First-principles data

compound; case; theory; remark; result
non-crystalline In₂O₃; "O atom (bonded to 3 In; 2.57 Å from the defect) at an O vacancy holding two H (charge 0; as two H on metals; the missing O was bonded to 4 In; nearest metals In at 2.0 Å, In at 2.2 Å, In at 2.3 Å, In at 2.6 Å and In at 3.7 Å)"; r2SCAN meta-GGA; "such values missed their lab check; a learned potential made the glass"; "¹⁷O quadrupolar coupling constant C_Q 4.43 MHz; asymmetry parameter η of the electric field gradient tensor 0.61"
amorphous In-Ga-Zn-O (In:Ga:Zn = 2:2:1); O atom (bonded to 1 In and 2 Ga at 1.83 to 2.12 Å), defect-free, melt-quenched sample 4; HSE06 on r2SCAN geometries; "such values missed their lab check; a learned potential made the glass"; ¹⁷O quadrupolar coupling constant C_Q 5.05 MHz
amorphous In-Ga-Zn oxide (In:Ga:Zn = 1:1:4); "O atom (bonded to 4 Zn; 3.06 Å from the defect) at an O vacancy holding one H (charge +1; as H on metal; the missing O was bonded to 4 Zn; nearest metals Zn at 1.9 Å, Zn at 2.1 Å, Zn at 2.4 Å, Zn at 2.8 Å and Zn at 2.9 Å)"; LAK on r2SCAN geometries; "such values missed their lab check; a learned potential made the glass"; ¹⁷O quadrupolar coupling constant C_Q -1.10 MHz
amorphous In-Ga-Zn-O (In:Ga:Zn = 2:1:1); "O atom (bonded to 2 In and 1 Ga; 3.73 Å from the defect) at interstitial H (charge -1; as a hydroxyl; nearest metals Zn at 2.5 Å, Zn at 2.6 Å, Ga at 2.7 Å, In at 2.8 Å and Ga at 3.0 Å)"; HSE06 on r2SCAN geometries; "such values missed their lab check; a learned potential made the glass; the structure isn't a minimum in HSE06; metals trap two of the electrons, and in HSE06 such forms are almost never as stable as charge +1; includes a lasting rearrangement of the glass"; ¹⁷O quadrupolar coupling constant C_Q -4.40 MHz
amorphous In-Ga-Zn oxide (In:Ga:Zn = 3:1:1); "O atom (bonded to 3 In and 1 Ga; 3.77 Å from the defect) at interstitial H (charge +1; as a hydroxyl; nearest metals Zn at 2.4 Å, In at 2.6 Å, Ga at 2.7 Å, In at 3.1 Å and In at 3.1 Å)"; HSE06 on r2SCAN geometries; "such values missed their lab check; a learned potential made the glass"; ¹⁷O quadrupolar coupling constant C_Q 2.82 MHz
a-InGaO (In:Ga = 3:1); "O atom (bonded to 3 In and 1 Ga; 2.72 Å from the defect) at an O vacancy holding two H (charge 0; as two H on metals; the missing O was bonded to 1 In and 2 Ga; nearest metals Ga at 1.9 Å, Ga at 2.0 Å, In at 2.3 Å, In at 3.2 Å and Ga at 3.2 Å)"; LAK on r2SCAN geometries; "such values missed their lab check; a learned potential made the glass"; ¹⁷O quadrupolar coupling constant C_Q -2.78 MHz
a-InZnO (In:Zn = 1:3); "O atom (bonded to 1 In and 3 Zn; 3.58 Å from the defect) at an O vacancy (charge +2; the missing O was bonded to 2 In and 2 Zn; nearest metals In at 2.1 Å, Zn at 2.6 Å, Zn at 2.6 Å, In at 2.7 Å and Zn at 3.2 Å)"; LAK on r2SCAN geometries; "such values missed their lab check; a learned potential made the glass; includes a lasting rearrangement of the glass"; ¹⁷O quadrupolar coupling constant C_Q 1.57 MHz
amorphous In-Ga-Zn-O (In:Ga:Zn = 5:1:3); "O atom (bonded to 2 In and 1 Ga; 2.89 Å from the defect) at an O vacancy holding one H (charge -1; as H on metal; the missing O was bonded to 1 Ga and 2 Zn; nearest metals In at 1.6 Å, In at 1.8 Å, Zn at 1.9 Å, Zn at 3.5 Å and In at 3.6 Å)"; HSE06 on r2SCAN geometries; "such values missed their lab check; a learned potential made the glass; it may ionize in a larger cell; metals trap two of the electrons, and in HSE06 such forms are almost never as stable as charge +1"; ¹⁷O quadrupolar coupling constant C_Q -3.50 MHz
amorphous In-Ga-Zn-O (In:Ga:Zn = 5:1:6); "O atom (bonded to 1 In, 1 Ga and 2 Zn; 2.74 Å from the defect) at an O vacancy (charge 0; the missing O was bonded to 2 In and 2 Zn; nearest metals Zn at 1.7 Å, In at 1.8 Å, In at 2.0 Å, Zn at 2.4 Å and Zn at 3.1 Å)"; HSE06 on r2SCAN geometries; "such values missed their lab check; a learned potential made the glass"; ¹⁷O quadrupolar coupling constant C_Q 2.82 MHz
amorphous In-Ga-Zn oxide (In:Ga:Zn = 4:2:3); "O atom (bonded to 2 In, 1 Ga and 1 Zn; 2.87 Å from the defect) at interstitial H (charge -1; as a hydroxyl; nearest metals Ga at 2.2 Å, Zn at 2.2 Å, Ga at 2.5 Å, Zn at 2.6 Å and In at 3.1 Å)"; LAK on r2SCAN geometries; "such values missed their lab check; a learned potential made the glass; metals trap two of the electrons, and in HSE06 such forms are almost never as stable as charge +1; includes a lasting rearrangement of the glass"; ¹⁷O quadrupolar coupling constant C_Q 1.97 MHz
a-InGaZnO₄ obtained at a quenching rate of 3 K ps⁻¹; O atom (bonded to 2 In, 1 Ga and 1 Zn at 1.93 to 2.24 Å), defect-free, melt-quenched sample 5; HSE06 on r2SCAN geometries; "such values missed their lab check; a learned potential made the glass; the sign means little, as η is near 1"; ¹⁷O quadrupolar coupling constant C_Q -2.05 MHz
a-InGaO (In:Ga = 2:1); O atom (bonded to 2 In and 1 Ga at 1.84 to 2.16 Å), defect-free, melt-quenched sample 1; LAK on r2SCAN geometries; "such values missed their lab check; a learned potential made the glass"; ¹⁷O quadrupolar coupling constant C_Q 4.91 MHz
amorphous In-Ga-Zn-O (In:Ga:Zn = 1:4:1); "O atom (bonded to 2 Ga and 2 Zn; 3.78 Å from the defect) at interstitial H (charge -1; as a hydroxyl; nearest metals Ga at 2.6 Å, In at 2.7 Å, In at 2.8 Å, In at 2.9 Å and Zn at 2.9 Å)"; r2SCAN meta-GGA; "such values missed their lab check; a learned potential made the glass; metals trap two of the electrons, and in HSE06 such forms are almost never as stable as charge +1; includes a lasting rearrangement of the glass"; "¹⁷O quadrupolar coupling constant C_Q -2.39 MHz; asymmetry parameter η of the electric field gradient tensor 0.12"
amorphous In-Ga-Zn-O (In:Ga:Zn = 1:3:6); "O atom (bonded to 1 Ga and 2 Zn; 2.67 Å from the defect) at interstitial H (charge -1; as H on metal; nearest metals Ga at 1.6 Å, Zn at 2.0 Å, Zn at 2.1 Å, Zn at 3.2 Å and Zn at 3.3 Å)"; r2SCAN meta-GGA; "such values missed their lab check; a learned potential made the glass; usually not the lowest form at this charge; the sign means little, as η is near 1"; "¹⁷O quadrupolar coupling constant C_Q -4.66 MHz; asymmetry parameter η of the electric field gradient tensor 0.93"
a-GaZnO (Ga:Zn = 5:1); O atom (bonded to 3 Ga and 1 Zn at 1.92 to 2.03 Å), defect-free, melt-quenched sample 1; HSE06 on r2SCAN geometries; "such values missed their lab check; a learned potential made the glass"; ¹⁷O quadrupolar coupling constant C_Q 1.75 MHz
a-InZnO (In:Zn = 1:1); "O atom (bonded to 3 In and 1 Zn; 3.78 Å from the defect) at an O vacancy holding one H (charge +1; as H on metal; the missing O was bonded to 1 In and 3 Zn; nearest metals Zn at 1.9 Å, In at 1.9 Å, Zn at 2.1 Å, Zn at 2.6 Å and Zn at 3.3 Å)"; HSE06 on r2SCAN geometries; "such values missed their lab check; a learned potential made the glass"; ¹⁷O quadrupolar coupling constant C_Q 2.97 MHz